First-principles data

We ran PBE on TiMoGe2 (titanium molybdenum germanide) (P-6m2) ((0001)-plane biaxial strain: +0.8%) and found that its computed band gap is 0.00 eV.

When Pt2Re2S7Se (P3m1) is calculated with LDA (remark: doubtful: it includes the strain energy of another functional's geometry), the formation energy is -0.16 eV/atom.

When Pb2BiTaO6 (lead bismuth tantalum oxide) (P4/mmm) (pressurized to 6 GPa) is calculated with PBEsol, the density of states within about 0.2 eV of the Fermi level is 0.185 states/eV per atom.

When TiMoSi (titanium molybdenum silicide) (P-62m) is calculated with SevenNet-0 (machine-learned potential), the elastic constant C44 is 58.09 GPa, the Poisson's ratio (Hill average) is 0.370, the longitudinal speed of sound in a polycrystal is 6.074 km/s, the transverse speed of sound in a polycrystal is 2.755 km/s and the elastic Debye temperature is 373.6 K.